Computed values

A (110) film of MgYPt2 (about 7 Å thick, with Cd for the outermost Mg) was studied in optB86b-vdW, where its electronic density of states near the Fermi level (within about 0.2 eV) equals 0.273 states/eV per atom.